Calculated properties

* rubidium copper hafnium telluride RbCuHfTe$_3$ [Cmcm]: HSE calculated minimum direct band gap 0.32 eV
* Cu$_3$Zn$_2$Ga intermetallic [P4/mmm]: r²SCAN modulus of rigidity 35 GPa, Young's modulus (Y) 96 GPa